Calculated properties

Within PET-MAD-S 1.6+D3(BJ) (machine-learned potential), Sn2Cd2Se3Te (C2/m) is found to have a VRH shear modulus G of 25.72 GPa, a Young's modulus (Voigt–Reuss–Hill average) of 66.71 GPa, a polycrystalline Poisson's ratio ν (Hill average) of 0.297, a speed of sound (longitudinal, polycrystalline) of 3.660 km/s, a polycrystalline shear wave velocity of 1.968 km/s and a Debye temperature from elastic constants of 221.3 K.